formula  symmetry  theory  result
CaSn2O5  Cmcm  HSE06  theoretical band gap 3.24 eV
NaSnVO4  Cmcm  r2SCAN with spin-orbit coupling  r2SCAN spin splitting at the valence band maximum 0.000 meV; Rashba spin-orbit coupling strength at the top of the valence band in r2SCAN 0.00 eV Å; spin splitting at the bottom of the conduction band with the r2SCAN meta-GGA 0.000 meV; r2SCAN Rashba coefficient αR at the CBM 0.00 eV Å; valley splitting Δv of the valence band edge at the r²SCAN level 0.000 meV